Calculated properties

At the HSE06 on r2SCAN geometries level, SnO2 (P42/mnm) with Mo on 4.17% of the Sn sites (1.1×10²¹ cm⁻³) (periodic array of neutral dopants, at the undoped r2SCAN lattice, no spin-orbit coupling) (remark: not checked against measurements) shows a share of the conduction band edge on Mo of 0.8 % and a spin splitting of the conduction band edge (minority minus majority) of 0.013 eV. At the HSE06 on r2SCAN geometries level, P63mc ZnO containing 2.6×10²¹ cm⁻³ of Mo_Zn substitutional defects (6.25% of Zn sites) (periodic dopants in charge state q = 0, undoped lattice parameters from r2SCAN, w/o SOC) (remark: not checked against measurements; its carriers are neither clearly free nor bound) shows a share of the conduction band edge on Mo of 3.1 % and a spin splitting of the conduction band edge (minority minus majority) of 0.213 eV.